DFT results

compound; case; theory; remark; result
TiN/o-HfO2/TiN stack in short circuit ((001)-oriented Pca2_1 film, Ti-terminated (111) electrodes); 8 cation planes thick, rock-salt TiN strained to fit the film, abrupt single-domain model, polarization counted from cubic fluorite, polarized from bottom to top, with one O moved from the film's outermost layer into the electrode at the bottom interface, one per 79 Å², neutral cell, planes counted from the interface that the polarization points away from; r²SCAN+rVV10; "not checked against measurements; an electrode reconstructed; the defect may be spread over several sites"; "density of states at the Fermi level in cation plane 1 0.24 per eV per cation; density of states at the Fermi level in cation plane 2 0.0095 per eV per cation; density of states at the Fermi level in cation plane 3 0.0011 per eV per cation; density of states at the Fermi level in cation plane 4 0.00010 per eV per cation; density of states at the Fermi level in cation plane 5 0.00012 per eV per cation; density of states at the Fermi level in cation plane 6 0.0015 per eV per cation"
amorphous oxide of In and Ga in the atomic ratio 1:5; O atom (bonded to 1 In and 2 Ga at 1.83 to 2.18 Å) (the higher in coupling of 2 such), no defects, quench #6; LAK on r²SCAN geometries; "such values missed their lab check; a learned potential made the glass"; quadrupole coupling C_Q of ¹⁷O 5.00 MHz